Cs2RbIn9 in I-4m2 by DFT (LDA) (remark: doubtful: it includes the strain energy of another functional's geometry) => energy relative to the composition-weighted average of CsIn₃ and RbIn₃ in their I4̄m2 forms -2.285 meV atom⁻¹